| compound | symmetry | functional | atomic volume [Å³ per atom] |
|---|---|---|---|
| Zr3Pd4Sb2As2 | I-42m | PBEsol | 21.1 |
| CaIr2Pb7 | I4/mmm | PET-OMat-S (machine-learned potential) | 26.9 |